First-principles data

formula; system; method; remark; result
InGaZnO4 in the amorphous state; metal atom (of those within 4 Å) whose 1s level changes most at an O vacancy (charge +2); DFT (r2SCAN); "such values missed their lab check; a learned potential made the glass; some sites include a lasting rearrangement of the glass"; "size of the quadrupole coupling C_Q of ⁶⁷Zn (mean over 32 sites where that is Zn) 35.8 MHz; size of the quadrupole coupling C_Q of ⁶⁷Zn (lowest of 32 sites where that is Zn) 11.1 MHz; size of the quadrupole coupling C_Q of ⁶⁷Zn (highest of 32 sites where that is Zn) 58.4 MHz; scatter (1σ) of the size of the quadrupole coupling C_Q of ⁶⁷Zn (over 32 sites where that is Zn) 14.4 MHz; size of the quadrupole coupling C_Q of ⁶⁷Zn (mean over the 12 sites where it's bonded to 3 O) 50.0 MHz; size of the quadrupole coupling C_Q of ⁶⁷Zn (mean over the 20 sites where it's bonded to 4 O) 27.3 MHz"
amorphous In-Ga-Zn oxide (In:Ga:Zn = 3:1:1); "nearest metal to an H on metal at an O vacancy holding one H (charge -1; with two electrons trapped on metals)"; HSE06 on r²SCAN geometries; "such values missed their lab check; a learned potential made the glass; most sites may ionize in a larger cell; most sites are probably less stable than at charge +1"; "size of the quadrupole coupling C_Q of ⁶⁷Zn (mean over 5 sites where that is Zn) 19.7 MHz; size of the quadrupole coupling C_Q of ⁶⁷Zn (lowest of 5 sites where that is Zn) 16.1 MHz; size of the quadrupole coupling C_Q of ⁶⁷Zn (highest of 5 sites where that is Zn) 25.3 MHz; scatter (1σ) of the size of the quadrupole coupling C_Q of ⁶⁷Zn (over 5 sites where that is Zn) 3.6 MHz"